| Compound | Symmetry | Functional | Result |
|---|---|---|---|
| CaHPO4 | C2, monoclinic | DFT-PBEsol | calculated bandgap energy 5.7 eV |
| W2CS2 | P63/mmc | DFT (r2SCAN) | ρ 9.64 g/cm^3; energy above the convex hull of competing phases 59 meV atom⁻¹; cohesive energy per atom 6.45 eV per atom; Fermi-level density of states 0.10 per eV per atom |